First-principles data

According to r²SCAN, Co migration by the vacancy mechanism in IrSi [Pnma] (on Ir's site, paired with a vacancy of Ir, axes b < a < c) (remark: not checked against measurements; activation energies built on it missed their lab check) has an activation energy for migration in the [010] direction of 2.91 eV, an in-plane (100) migration barrier, upper bound of 3.10 eV, an E$_{m}$ (3D), upper bound of 3.19 eV and an energy of the highest solute–vacancy exchange transition state above the lowest-energy solute–vacancy pair of 2.62 eV.
According to RPBE on r2SCAN geometries, scandium diffusing by the vacancy mechanism in Rh [Fm$\bar{3}$m] (occupying the Rh lattice site, associated with a missing Rh atom) (remark: not checked against measurements) has an E$_{m}$ (3D) of 1.64 eV, an energy of the highest solute–vacancy exchange transition state above the lowest-energy solute–vacancy pair of 0.62 eV and a vacancy–solute binding energy, positive for attraction of 0.15 eV.